r²SCAN+rVV10 fit to orders, Monte Carlo gives MnNbO4 [I41md] (transition: Curie) a Curie temperature from energy mapping of 89 K.